Simulation summary

Within DFT-PBE, PbSnSSe [Pmm2] (-0.75% biaxial strain in the (001) plane) is found to have a lowest Γ-point phonon frequency excluding acoustic modes (imaginary reported as negative) of 34.21 cm⁻¹.
Within DFT-PBE, ZnCu₂Ni [P4/mmm] is found to have a lowest Γ-point phonon frequency excluding acoustic modes (imaginary reported as negative) of 158.6 cm⁻¹.
Within DFT (r2SCAN), α-GeTe [R3m] (+1.6% biaxial strain in the (11-20) plane, other dimensions held) is found to have a lowest Γ-point phonon frequency excluding acoustic modes (imaginary reported as negative) of 102.7 cm⁻¹.
Within GFN1-xTB (tight binding), zinc-blende AlP [F-43m] (-1% biaxial strain in the (110) plane) is found to have a lowest Γ-point phonon frequency excluding acoustic modes (imaginary reported as negative) of 373.2 cm⁻¹.
Within PBE+D3(BJ), YBiO₂Te [I4mm] (ε_[100] = +1.6%, uniaxial) is found to have a lowest Γ-point phonon frequency excluding acoustic modes (imaginary reported as negative) of 57.07 cm⁻¹ and a direction-averaged optical dielectric constant of 11.41.
ordered ZnS₀.₅Te₀.₅ [P3m1] ((11-20)-plane biaxial strain: -0.75%) was studied in DFT (LDA), where its lowest Γ-point phonon frequency excluding acoustic modes (imaginary reported as negative) equals 45.46 cm⁻¹.
Within DFT-PBE, ZnBeO₂ [I-42d] is found to have a lowest Γ-point phonon frequency excluding acoustic modes (imaginary reported as negative) of 165.8 cm⁻¹, a direction-averaged optical dielectric constant of 3.857, a directionally averaged long-wavelength refractive index of 1.964 and a Δn (ne − no) of -0.022.
Al2S3 [R-3c] (+2% biaxial strain in the (0001) plane) was studied in DFT-PBE, where its lowest Γ-point phonon frequency excluding acoustic modes (imaginary reported as negative) equals 161.8 cm⁻¹.
Within MACE-MPA-0 (machine-learned potential), AlCr₄CuTe₈ [F-43m] is found to have a lowest Γ-point phonon frequency excluding acoustic modes (imaginary reported as negative) of 62.36 cm⁻¹.
TaGaSn₂O₆ [P4/mmm] was studied in SevenNet-l3i5 (machine-learned potential), where its lowest Γ-point phonon frequency excluding acoustic modes (imaginary reported as negative) equals -162.5 cm⁻¹.
Within DFT-PBEsol, iron monophosphide (FeP) [P6₃/mmc] is found to have a lowest Γ-point phonon frequency excluding acoustic modes (imaginary reported as negative) of 153.9 cm⁻¹.
Sn₄SSeTe₂ [C2/m] was studied in MACE-MPA-0 (machine-learned potential), where its lowest Γ-point phonon frequency excluding acoustic modes (imaginary reported as negative) equals -30.22 cm⁻¹.
Pb2CdCl6 [P3m1] was studied in rev-vdW-DF2, where its lowest Γ-point phonon frequency excluding acoustic modes (imaginary reported as negative) equals 19.74 cm⁻¹.
tetragonal tungsten disilicide (ε_[110] = +2.4%, uniaxial) was studied in DFT-PBEsol, where its lowest Γ-point phonon frequency excluding acoustic modes (imaginary reported as negative) equals 228.6 cm⁻¹.
Within DFT-PBEsol, Ga3AlP4 [Amm2] (+1.5% biaxial strain in the (001) plane, other dimensions held) is found to have a lowest Γ-point phonon frequency excluding acoustic modes (imaginary reported as negative) of 76.78 cm⁻¹, a direction-averaged optical dielectric constant of 10.25 and a directionally averaged long-wavelength refractive index of 3.202.
Within PW91, rutile manganese(II) fluoride [P4₂/mnm] ((001) plane strained biaxially by +3.6%, remaining dimensions unchanged) (remark: not the ground state) is found to have a lowest Γ-point phonon frequency excluding acoustic modes (imaginary reported as negative) of 49.09 cm⁻¹.
Within DFT-PBEsol, ScInNa₂F₆ [Fm-3m] is found to have a lowest Γ-point phonon frequency excluding acoustic modes (imaginary reported as negative) of -124.2 cm⁻¹.
Within MACE-MPA-0 (machine-learned potential), wurtzite gallium arsenide (ε_[0001] = +3.6%, uniaxial) is found to have a lowest Γ-point phonon frequency excluding acoustic modes (imaginary reported as negative) of 61.05 cm⁻¹.
CaF2-type Ga₂Pt was studied in DFT-PBE, where its lowest Γ-point phonon frequency excluding acoustic modes (imaginary reported as negative) equals 153.8 cm⁻¹.
ordered Sr₀.₅Ca₀.₅F₂ [P4/mmm] was studied in DFT-PBEsol, where its lowest Γ-point phonon frequency excluding acoustic modes (imaginary reported as negative) equals 144.9 cm⁻¹.
Within DFT-PBE, cubic CsO₄Cl is found to have a lowest Γ-point phonon frequency excluding acoustic modes (imaginary reported as negative) of 23.28 cm⁻¹.
hafnium silicate (HfSiO₄) [Cmmm] was studied in DFT-PBE, where its lowest Γ-point phonon frequency excluding acoustic modes (imaginary reported as negative) equals 152.1 cm⁻¹ and its direction-averaged optical dielectric constant equals 4.292. As measured, HfSiO4 (phase not stated) has an electronic permittivity of 3.8.
Within DFT (LDA), molybdenum mononitride (MoN) [P6₃/mmc] is found to have a lowest Γ-point phonon frequency excluding acoustic modes (imaginary reported as negative) of 118.9 cm⁻¹.
Within MACE-MPA-0 (machine-learned potential), zinc silicon nitride (ZnSiN₂) [P3m1] ((0001)-plane biaxial strain: +0.75%) is found to have a lowest Γ-point phonon frequency excluding acoustic modes (imaginary reported as negative) of 162.3 cm⁻¹.